Simulation summary

rock-salt ScS (space group Fm-3m), +3.6% uniaxial strain along [110], other dimensions held / r2SCAN / mean nearest-neighbour distance: 2.604 angstrom / smallest first-neighbour distance of sulfur: 2.604 angstrom / maximum distance from S to its first-shell neighbors: 2.652 angstrom
TiSiC2 (space group P63mc) / EV93 / electron band mass: 0.43 m_0
BaGa4Ge3 (space group P4/mmm) / vdW-DF-C09 / density of electronic states g(E) within roughly 0.2 eV on either side of the Fermi level: 0.339 states/eV per atom
ordered Ga0.4Al0.6P0.4Sb0.6 (space group R3m), P = 1.5 GPa / PET-OMAD-S+D3(BJ) (machine-learned potential) (remark: without LO-TO splitting) / top zone-centre optical mode: 397 1/cm
beryllium silicon nitride (space group I-42d) / PBEsol / ΔHf: -1.30 eV/atom
AgAuCuLa (space group R3m) / r2SCAN+SOC / ΔHf: -0.39 eV/atom
Au2CaSrZn (space group Imm2) / r2SCAN / cell length a: 4.247 angstrom / lattice parameter b: 6.372 angstrom / c: 9.055 angstrom / ρ_calc: 7.956 g/cm³ / mean nearest-neighbour distance: 2.885 angstrom / smallest first-neighbour distance of strontium: 3.162 angstrom
zirconium disulphide (space group P6_3mc), under uniaxial strain of +3.6% in the [0001] direction / LDA / calculated E_gap: 1.02 eV; vs experimental value: unstrained ZrS2 (P-3m1): band gap = 1.82 eV
SnSr2Te3 (space group Immm) / r2SCAN / ΔHf: -1.42 eV/atom
La2NiZn (space group Fm-3m) / PBEsol / volume: 23.2 Å³/atom
BaBiCaGe (space group Pmmm) / PET-OMAD-S (machine-learned potential) (remark: without LO-TO splitting) / top zone-centre optical mode: 160 1/cm
LaAg4In (space group F-43m) / PBEsol / ΔHf: -0.29 eV/atom
Li7Ni (space group Fm-3m), in the unit cell of NiAg7 / LDA / density of electronic states g(E) within roughly 0.2 eV on either side of the Fermi level: 0.435 states/eV per atom / largest atomic spin magnetic moment: 0.000 Bohr magnetons
F6MoPb (space group R-3m), in the unit cell of BaMoF6 / PBEsol / mean nearest-neighbour distance: 2.043 angstrom / mean distance between the lead site and the 6 closest atoms: 2.540 angstrom
ordered BeSe0.5S0.5 (space group Imma) / r2SCAN+D3(BJ) / volume: 17.2 Å³/atom
InAl3O6 (space group Cm) / HSE06 / average bond length from Al to its 4 closest atoms: 1.826 angstrom